Calculated properties

| Crystal | Case | Method | Remark | Result |
|---|---|---|---|---|
| Hf/NiSi(010) (single adatom, clean surface, Pnma setting with b shortest) | - | r²SCAN+rVV10 | this method missed its lab check on barriers; a lower site may have been missed; the adatom is metastable, as it's lower once it enters or rearranges the surface; it may sink or react before it hops; the thin slab distorts; the surface is metastable, as it has a lower form | hopping diffusion barrier in the easiest direction 0.592 eV |
| amorphous Si2N2O with 1.7 NH2, 3.4 OH and 3.4 NH per nm² | etch step (*NH)2(*O)Si(OH) + HF(g) + H2O(g) → (*NH)2(*O)SiF + H2O(g) + H2O(g) (HF replacing OH, with H2O as the proton's relay), at the Si that starts bonded to O at 1.62, O at 1.66, N at 1.70 and N at 1.73 Å, whose 1.62 Å bond breaks, 1.18 nm² cell | HSE06-D3(BJ)//r²SCAN+rVV10 | its edge-sharing tetrahedra may be unusually reactive; one patch of a glass that a learned potential made; one site of one small amorphous model; the surface is metastable, as it has a lower form | theoretical gap of the thin slab with its surface states (after the step, with any gaseous product gone) 5.19 eV; highest occupied level of the slab (after the step, with any gaseous product gone, relative to vacuum) -6.20 eV; lowest unoccupied level of the slab (after the step, with any gaseous product gone, relative to vacuum) -1.01 eV |
| clean Ge(100)-p(2×2) with buckled dimers | N atom (bonded to H, N and C) of intact adsorbed benzotriazole, coverage 0.78 per nm² | PBEsol ΔSCF on r²SCAN+rVV10 geometries | not checked against measurements; less sure, as electrons probably drifted into a level that the hole pulls down | core-level N 1s binding-energy shift (relative to N bonded to H, C and N in gaseous benzotriazole) -0.62 eV |
| the gas-phase dissociative electron attachment e⁻ + Ge(OH)(OtBu) → Ge(OH) + OtBu⁻ | - | CCSD(T)//ωB97X-D3(BJ) | not checked against measurements | thermochemical threshold energy at 0 K 2.26 eV |
| SiH<sub>2</sub>I<sub>2</sub>* on I-precovered Ni-terminated δ-Ni<sub>2</sub>Si(100) (cell axes ordered b < a < c, 5.7 I per nm²) | 1.05 nm² cell | rev-vdW-DF2 | an adsorbed state may be short-lived | shortest bond from adsorbate Si to surface Ni 2.27 Å; shortest bond from adsorbate H to surface Ni 1.53 Å; shortest bond from adsorbate I to surface Ni 2.58 Å; longest I-Si bond length within the adsorbate 2.65 Å; longest Si-H bond length within the adsorbate 1.80 Å |
| amorphous In-Zn oxide (In:Zn = 2:1) | O atom (neighbours Zn at 2.17 Å (which has 5 O), In at 2.27 Å (5 O), In at 2.28 Å (5 O), In at 2.30 Å (5 O), In at 2.31 Å (6 O); 2.33 Å from the defect) at an O vacancy (charge 0; the missing O was bonded to 3 In; nearest metals In at 1.7 Å, In at 2.3 Å, In at 2.5 Å, In at 3.0 Å and In at 3.2 Å), 1 eV broadening, energy scale calibrated to ZnO's measured peak | LAK with a full core hole on r²SCAN geometries | such values missed their lab check; a learned potential made the glass; the structure isn't a minimum in HSE06 | onset of the O K-edge absorption (where the cross-section reaches 0.25 Mb) 531.37 eV; centroid of the O K-edge absorption (over 528 to 548 eV) 537.97 eV; peak energy of the O K-edge absorption (1st of 3 peaks) 533.5 eV; peak energy of the O K-edge absorption (2nd of 3 peaks) 539.3 eV; peak energy of the O K-edge absorption (3rd of 3 peaks) 541.7 eV |
| shorted metal-ferroelectric-metal structure of Pca2_1 Hf<sub>0.5</sub>Zr<sub>0.5</sub>O<sub>2</sub>(001) with W(110) as top and bottom electrodes | 8 cation planes thick, ordered alloy, at +2% biaxial strain, bcc W strained to fit the film, abrupt single-domain model, polarization counted from cubic fluorite | PBEsol on r²SCAN+rVV10 geometries | the same calculation in HSE06 missed its lab check | electron barrier (interface that the polarization points toward) 1.78 eV |
| hydroxylated monoclinic ZrO<sub>2</sub>(001) slab carrying 7.5 bridging OH groups per square nanometer | band of the symmetric Zr-O stretch of OH bonded to Hf and two Zr (one mode per cell) at the reacting site after the step O-H* + HfCl4 → O-HfCl3* + HCl, 1.1 nm² cell | r²SCAN+rVV10 | the product may have lower forms | mean length of the stretching bonds 2.267 Å; Cartesian force constant between the bond's two atoms (along the bond) 2.9 eV/Å² |
| a-InGaO (In:Ga = 1:2) | O atom (bonded to 3 Ga; 2.67 Å from the defect) at interstitial H (charge -1; as H on metal; nearest metals Ga at 1.5 Å, Ga at 2.5 Å, Ga at 3.0 Å, Ga at 3.1 Å and Ga at 3.3 Å) | r2SCAN | not checked against measurements; a learned potential made the glass; usually not the lowest form at this charge; without the cell's charged background, about 0.2 eV higher per unit of positive charge; with the core hole its sign may differ | initial-state O 1s binding-energy shift (relative to its element's mean in the defect-free film) -0.15 eV; initial-state O 1s binding-energy shift (relative to the same atom without the defect) -0.24 eV |
| Si<sub>0.5</sub>Ge<sub>0.5</sub>(100): OH on each dimer Si, H on each dimer Ge, on alternate sides of the row | etch step (*GeH)(*Si)2Si(OH) + HF(g) → (*Si)2SiF(OH) + *GeH2 (HF breaking the Si-Ge dimer bond), at a site where one Si atom starts bonded to O at 1.66, Si at 2.35, Si at 2.37, Ge at 2.47 Å, 1.22 nm² cell | RPBE//r²SCAN+rVV10 | r2SCAN+rVV10 missed its lab check on barriers; one random arrangement of the alloy | activation barrier (from the adsorbed state) 1.56 eV; transition-state energy (relative to the separated reactants) 1.26 eV; reverse barrier 2.15 eV |
| gas-phase dissociative ionization e⁻ + YH(NMe2)2 → YH(NMe2) + NMe2⁺ (rearranged) + 2 e⁻ | - | PBE0-D3(BJ)//ωB97X-D3(BJ) | not checked against measurements | thermochemical threshold energy at 0 K 9.45 eV |
| monoclinic hafnium dioxide | Hf-site Sc adjacent to O-site C, charge 0, spin 1/2, on the O site with 3 Hf at a mean 2.08 Å, about C1 symmetry, nucleus: Sc with 6 O at 2.11 to 2.22 Å and 1 C at 2.29 Å, part of the defect, 2.29 Å from the atom with the most spin | HSE06 | - | net spin on the atom (in its Voronoi cell) 0.011 electrons; net s spin on the atom (in its PAW sphere) 0.001 electrons; net p spin on the atom (in its PAW sphere) 0.002 electrons; net d spin on the atom (in its PAW sphere) 0.006 electrons |
| aluminium nitride | Al-site Sc adjacent to N-site O, charge 0, spin 1/2, about C1 symmetry, nucleus: N with 4 Al at 1.87 to 1.90 Å, 3.57 Å from the atom with the most spin | r²SCAN on HSE06 geometries | in a test radical the isotropic part was over 25% off the all-electron value | isotropic ¹⁴N hyperfine coupling a 35.4 MHz; axial ¹⁴N hyperfine coupling b (A∥ = a + 2b) 2.34 MHz |
| adlayer of CuCp on Al/Cu-terminated θ-CuAl2(101) | 1.41 nm² cell | rev-vdW-DF2 | not checked against measurements | mean formation energy per adsorbate (0.7 per nm², against Cu(s), CH4(g) and H2(g)) 5.10 eV; mean formation energy per adsorbate (1.4 per nm², against Cu(s), CH4(g) and H2(g)) 5.16 eV; mean formation energy per adsorbate (3.6 per nm², against Cu(s), CH4(g) and H2(g)) 5.51 eV; mean formation energy per adsorbate (4.3 per nm², against Cu(s), CH4(g) and H2(g)) 5.66 eV |
| reaction MoH2Cp2* → MoHCp2* + H* on Si-terminated tetragonal MoSi2(112) precovered with 7.3 H per nm² | 1.65 nm² cell | rev-vdW-DF2 | the surface itself rearranges | Mo-H distance in the transition state (breaking bond) 2.40 Å; magnitude of the transition state's imaginary frequency (rigid slab) 643 cm-1; net Bader charge on the adsorbate in the transition state -0.03 e; zero-point correction to the forward barrier -0.08 eV |
| NH2 adsorbed on Ru(10-15) precovered with 8.9 NH per nm² | 1.35 nm² cell | RPBE//rev-vdW-DF2 | the same calculation in rev-vdW-DF2 missed its lab check on clean surfaces | formation energy (against NH3(g) and H2(g)) -0.06 eV; change in adsorption energy from the clean surface (positive if weaker) 0.77 eV |